Computed values

- elementary step OH* + * → H* + O* on Rh(111) with 7.9 O/nm² pre-adsorbed, simulation cell of 1.01 nm² in the surface plane: harmonic transition-state theory on rev-vdW-DF2 (remark: this method missed its lab check on clean surfaces' barriers; the layer rearranges into a higher form than its reference, and a lower one may exist; the search may have missed a lower arrangement of the layer) log10 of the forward rate coefficient in s⁻¹ at 200 °C -0.4, log10 of the forward rate coefficient in s⁻¹ at 300 °C 1.9, log10 of the forward rate coefficient in s⁻¹ at 400 °C 3.6, lg(k_rev/s⁻¹) at 300 °C, site-normalised, unit coverages 4.5
- PtAl in P2_13, freestanding 1.46-nm-diameter nanowire oriented along the [111] direction, 98 atoms/cell, cell formula Al49Pt49: RPBE on rescaled r2SCAN geometries density of states at the Fermi level 0.421 states/(eV atom)
- fcc Cu(001) capped by fcc Rh(001), stack order bottom → top, 10:9 coincidence-lattice match, strained by at most 0.4%, twist angle 18° between consecutive crystals' close-packed rows: RPBE (remark: the same calculation in r2SCAN missed its lab check; an idealized interface) adhesion work of Rh atop Cu 2.52 J/m²
- initially pristine wurtzite ZnO(10-10) with HCl adsorbed at 1.5 nm⁻², lateral cell area of 1.34 nm²: r2SCAN+rVV10 (remark: from a provisional projection) mean ICOHP of the intact Zn–O back bonds before modification, for surface Zn bonded to 1 Cl of the added atoms -2.42 eV, mean ICOHP of the intact Zn–O back bonds after modification, for surface Zn bonded to 1 added Cl -1.82 eV
- the gas-phase dissociative ionization e⁻ + MoCl(CO)3 → MoCl(CO)2 + CO⁺ + 2 e⁻: CCSD(T)//ωB97X-D3(BJ) (remark: not checked against measurements; a ground state's spin is unsure) thermodynamic threshold (T = 0 K) 15.85 eV
- GeF3-SnH3 + CH3C(O)OOH reaction in water (Ge-Sn bond oxidation, cluster model of GeSn), reactants plus 3 explicit H2O, etchant conc. 1 M, multistep oxidative route: LC-ωPBE-D3(BJ)/SMD//B3LYP-D4 (remark: this method missed its lab check; no saddle was found, so a constrained structure stands in for it) G(TS1) − G(separated reactants) for Sn–O formation at 25 °C 42.0 kJ/mol
- one Rh atom on a perfect GaSe monolayer without a substrate: rev-vdW-DF2 on r2SCAN+rVV10 geometries (remark: not checked against measurements; a trap on the path costs more to leave) through-plane migration barrier across the sheet from the landing site 0.14 eV
- gas-phase reaction GeCl3 → GeCl2 + Cl: r2SCAN-D4//PBE0-D3(BJ) bond-breaking enthalpy at 298 K 208.6 kJ/mol
- low-density amorphous InGaZnO4 (5.24 g/cm³), O atom (bonded to 2 Ga and 1 Zn at 1.84 to 2.01 Å), undefected host, quenched structure no. 8: DFT-r2SCAN (remark: such values missed their lab check; a learned potential made the glass) NQCC C_Q for ¹⁷O -4.98 MHz, electric field gradient asymmetry parameter 0.80
- single-silanol-terminated (101) surface of α-cristobalite SiO2 with a hydroxyl density of 4.9 nm⁻², etch step (*O)SiF3 + CH2F2(g) → *OCH2F + SiF4(g) (CH2F2 breaking the last Si-O back bond; once the site has reacted with 2 HF), periodic slab with a lateral area of 1.63 nm²: rev-vdW-DF2//r2SCAN+rVV10 (remark: r2SCAN+rVV10 missed its lab check on barriers) ΔE‡ relative to the adsorbed reactants 2.41 eV, transition-state energy relative to the separated reactants 2.05 eV, ΔE‡_rev (adsorbed products → TS) 2.51 eV
- clean GaAs(110) surface, reaction Te (adatom) + As (top layer) → Te (top layer) + As (adatom) (an adatom's exchange into the top layer), 1.35 nm² slab cell: r2SCAN+rVV10 (remark: its electronic state is in doubt) ZPE contribution to the activation energy -0.01 eV
- amorphous MoO3, OH coverage 4.1 nm⁻² (native MoOx model), reaction O-H* + Ru(chd)(CO)3 → O-Ru(CO)3(chd·H)* (Ru(chd)(CO)3 = tricarbonyl(1,3-cyclohexadiene)ruthenium), 1.46 nm² periodic slab, gas held at 10 Pa: transition-state theory on optB88-vdW//r2SCAN+rVV10 (remark: r2SCAN+rVV10 missed its lab check on sticking probabilities; an electron probably moves on adsorption; one patch of a glass that a learned potential made; the product can fall back, so it assumes a further step that takes 1 s; with estimated vibrations) log10 of the net rate per site in s⁻¹ at 150 °C, for this reaction in the absence of competing ones -0.4, log10 of the net rate per site in s⁻¹ at 250 °C, for this reaction in the absence of competing ones -3.0, log10 of the net rate per site in s⁻¹ at 350 °C, for this reaction in the absence of competing ones -4.8, log10 of the net rate per site in s⁻¹ at 450 °C, for this reaction in the absence of competing ones -6.2
- the gas-phase reaction In(NMe2)2(OH) → In(NMe2)(OH) + NMe2: a collision-limit estimate on CCSD(T)//PBE0-D3(BJ) (remark: not checked against measurements; the program warned about an electronic state) log10 k∞ (s⁻¹), upper bound, 200 °C -6.2, log10 k∞ (s⁻¹), upper bound, 300 °C -1.7, log10 k∞ (s⁻¹), upper bound, 400 °C 1.5
- elementary step *Al(C2H5) + *H → *Al + *C2H6 on the Al-terminated (100) surface of RuAl: harmonic transition-state theory on rev-vdW-DF2 (remark: this method missed its lab check on barriers) lg(k_rev/s⁻¹) at 300 °C, site-normalised, unit coverages -1.5
- an isolated pair of neutral Ar and Ca atoms, lowest electronic state found, classical scattering by the repulsive part of the potential, Ca striking Ar at rest, by laboratory energy: scalar-relativistic r2SCAN (remark: not checked against measurements) nuclear stopping cross section at 200 eV 373 eV Å², nuclear stopping cross section at 601 eV 616 eV Å², nuclear stopping cross section at 2003 eV 933 eV Å², nuclear stopping cross section at 6010 eV 1220 eV Å²
- rutile cell of 8 TiO2 formula units with 2 Ti replaced with Al and 1 O atom removed, most stable of the arrangements considered, (100) epilayer, +1% equibiaxial strain, symmetry P1, directions of the ideal rutile lattice, one domain at 0 K, strain held constant: DFT (LDA) (remark: the same calculation in r2SCAN+rVV10 missed its lab check; r2SCAN+rVV10 missed a lab check of how strain shifts anatase's soft mode; undoped rutile TiO2 comes out much too soft) out-of-plane ΔP at 1 MV/cm (softer polarity) 2.65 μC cm⁻², dielectric energy storage density under 1 MV/cm perpendicular to the film for the softer field sign 1.34 J/cm³
- m-hafnium(IV) oxide, cobalt at an interstitial site, charge 0, spin 1/2, about C1 symmetry, nucleus: Hf with 7 O at 2.06 to 2.28 Å and 1 Co at 2.71 Å, 2.71 Å from the atom with the most spin: DD-PBE0 on HSE06 geometries (remark: hardly checked against measurements for such a metal; the orbital term is left out, and may be large; the isotropic part lacks core polarization) isotropic hyperfine coupling constant of ¹⁷⁷Hf -5.18 MHz, b(¹⁷⁷Hf) in A∥ = a + 2b -4.19 MHz
- elementary step HCOOH* → HCOO* + H* on O-covered Mo(110) with 10.7 preadsorbed O atoms per nm², simulation cell of 1.12 nm² in the surface plane: optB88-vdW//rev-vdW-DF2 (remark: the same calculation in rev-vdW-DF2 missed its lab check on clean surfaces' barriers; the layer has a lower arrangement that the search missed; counts from the reactant's rearranged layer; the top may be too high, as its layer is in a higher form than the reactant's; any barrier to entering the layer is left out) ETS relative to the gas-phase reactant -0.15 eV
- SiMe3(NEt2) adsorbed on Ru(0001), with a quarter layer of O in hcp hollows (2×2), adsorbed as the whole molecule, 0.99 per square nanometre: r2SCAN+rVV10 (remark: not checked against measurements) E_slab+ads − E_slab − E_ads,free -1.37 eV
- LaPtSi2 in Cmcm, r2SCAN structure, axes c < a < b: r2SCAN with spin–orbit coupling ballistic conductance per unit area across the (111) plane 0.449 ×10¹⁵ S/m²
- ethylenediamine-assisted hydrolysis of the Si–Si bond in the silicon cluster model Si(OH)3-SiH3 in aqueous solution, microsolvated by 3 extra waters, 1 mol/L etchant, associative route: PBE0-D3(BJ)/SMD//B3LYP-D4 (remark: this method missed its lab check; the change with temperature is unreliable) log10 of the Eyring rate constant per bond (s⁻¹) at 80 °C and 1 M etchant 4.1
- gaseous MnF2⁺, quintet, cation of: manganese difluoride: ωB97X-D3(BJ) vibrational zero-point energy 0.115 eV
- bare NiSi(010), in the setting Pnma, whose b is the shortest axis, intact adsorbed aniline, coverage 0.89 per nm²: r2SCAN on r2SCAN+rVV10 geometries (remark: the thin slab distorts; the surface is metastable, as it has a lower form) Φ_(surface+adsorbate) 3.65 eV
- gas-phase dissociation Cu(nacnac)(PH3) → Cu(PH3) + nacnac, nacnac: N,N'-dimethyl-2,4-pentanediiminato: PBE0-D3(BJ)//ωB97X-D3(BJ) (remark: not checked against measurements) bond dissociation energy at 0 K 4.06 eV
- amorphous mixed oxide of indium, gallium and zinc in the atomic proportions 2:1:2, O atom (bonded to 2 In and 1 Zn; 3.80 Å from the defect) at interstitial H (charge -1; as a hydroxyl; nearest metals In at 2.6 Å, Zn at 2.7 Å, In at 2.7 Å, In at 2.7 Å and In at 2.8 Å): DFT-r2SCAN (remark: not checked against measurements; a learned potential made the glass; it may ionize in a larger cell; metals trap two of the electrons, and in HSE06 such forms are almost never as stable as charge +1; includes a lasting rearrangement of the glass; without the cell's charged background, about 0.2 eV higher per unit of positive charge; with the core hole its sign may differ) O 1s binding energy shift without final-state effects, relative to the O average in the defect-free film -0.89 eV, initial-state O 1s core-level binding energy shift relative to the same atom in the defect-free structure -0.39 eV
- Mo(C2H4)(CO)5(g) dissociating to Mo(CO)5(g) and C2H4(g): B2GP-PLYP-D3(BJ)//ωB97X-D3(BJ) (remark: not checked against measurements) bond dissociation energy at 0 K 1.25 eV
- rock salt titanium(III) nitride, pair made of a titanium vacancy and niobium at the titanium position, in the most stable geometry along its diffusion pathway: RPBE (remark: not checked against measurements) lowest principal value of the force dipole tensor (positive when it dilates the crystal) -1.8 eV, middle principal value of the elastic dipole tensor Pij (positive = expands the crystal) -1.2 eV, largest principal value of the elastic dipole tensor (positive for lattice expansion) -0.6 eV
- LaMo6S8 in R-3, r2SCAN structure: r2SCAN with spin–orbit coupling ballistic conductance per unit area across the (0001) plane 0.225 ×10¹⁵ S/m², ballistic conductance per unit area across the (10-10) plane 0.106 ×10¹⁵ S/m², ballistic conductance per unit area across the (11-20) plane 0.105 ×10¹⁵ S/m², ballistic conductance per unit area across the (10-11) plane 0.151 ×10¹⁵ S/m²
- InGaZnO4 (R3m) containing 1.4×10²¹ cm⁻³ of Ti_Zn defects (11.1% of Zn sites), crystal with separate Ga and Zn layers, neutral dopants in a periodic supercell, undoped r2SCAN lattice parameters, without SOC: HSE06 on r2SCAN geometries (remark: this method missed its lab check) optical band gap widening of the undoped host with the same number of electrons in the rigid-band model 1.341 eV, m*_opt (undoped host, rigid bands, same electron concentration) 0.455 m_e, unscreened intraband plasma energy ħω_p of the dopant-free host with the Fermi level rigidly shifted to the same electron density 2.03 eV
- an isolated pair of neutral He and Sr atoms, lowest electronic state found, spin-unrestricted: scalar-relativistic Hartree-Fock (remark: unlike r2SCAN's) difference between the numbers of majority- and minority-spin electrons at 0.125 Å 0.00, difference between the numbers of majority- and minority-spin electrons at 0.4 Å 0.00, difference between the numbers of majority- and minority-spin electrons at 0.45 Å 0.00, difference between the numbers of majority- and minority-spin electrons at 0.5 Å 0.00
- zinc and hafnium co-doped zinc blende GaN, 16.7 at.% Zn and 16.7 at.% Hf on the cation sublattice, cell and ions relaxed to zero stress, single Ga32Zn8Hf8N48 SQS cell: DFT (LDA) (remark: the same calculation in HSE06 missed its lab check) calculated electronic band gap (counting any defect levels) 1.72 eV
- a-InZnO (In:Zn = 1:3), O atom (bonded to 2 In and 2 Zn at 2.08 to 2.12 Å), undefected host, quenched structure no. 2: DFT-r2SCAN (remark: such values missed their lab check; a learned potential made the glass) NQCC C_Q for ¹⁷O 3.42 MHz, electric field gradient asymmetry parameter 0.20